With r²SCAN, we obtain for Ru substituting for Mo at the (211) twin boundary in C11b MoSi2 (substituting on the most open Mo site, one solute atom per 0.85 nm²) (remark: not checked against measurements) a ΔE_seg from a substitutional site in bulk MoSi2 (negative = attractive) of -0.17 eV.